{"formula": "wurtzite ZnO", "sg": "P63mc", "case": "Ag on Zn's site next to In on Zn's site, charge +1, spin 1/2, about C1 symmetry", "xc": "hybrid DFT (HSE06)", "N↑ − N↓ summed over all Ag atoms [electrons]": 0.45, "N↑ − N↓ summed over all In atoms [electrons]": 0.00, "N↑ − N↓ summed over all O atoms [electrons]": 0.54, "N↑ − N↓ summed over all Zn atoms [electrons]": 0.01}